Calculated properties

formula; symmetry; system; functional; remark; surface energy [J/m²]
ZnMgO₂ (001); I4₁/amd; 6.4 Å thick film; SevenNet-l3i5 (machine-learned potential); -; 0.67
MgAg; R-3m; (10-10) surface, 5.2 Å film; GGA-PBEsol; -; 0.88
half-Heusler ZnLiP (110); -; 14.2 Å thick film; r²SCAN+D3(BJ); -; 0.92
η-AuSn4; Ccce; (001) surface, 6.6 Å film; r²SCAN; doubtful: it includes the strain energy of another functional's geometry; 0.40
zinc-blende AlAs (110); F4̄3m; 4.1 Å thick film; PET-MAD-S 1.6 (machine-learned potential); -; 0.67
inverse Heusler RuMn₂Si (110); F4̄3m; 6.1 Å thick film; MACE-MPA-0 (machine-learned potential); -; 2.03
AgAu (010); Pmmn; 6.1 Å thick film; revPBE; doubtful: it includes the strain energy of another functional's geometry; 0.61
WNb (010); Cmme; 6.9 Å thick film; GGA-PBEsol; doubtful: it includes the strain energy of another functional's geometry; 3.06